Computed values

Crystal & Space group & Method & Hole mass (harmonic mean over directions) [m_e] & Energy of mixing from ZrTiPt2Si2 and ZrTiPd2Si2 in the P-4m2 structure [meV/atom] \\
\hline
Pd$_3$PtSi$_4$Ti$_2$Zr$_2$ & Fmm2 & r2SCAN+D3(BJ) & 0.666 & 0.695 \\